Calculated properties

| crystal | space group | theory | calculated minimum direct band gap [eV] | calculated energy gap including spin-orbit interaction [eV] |
|---|---|---|---|---|
| NaIrO2 | R-3m | HSE | 3.48 | 3.21 |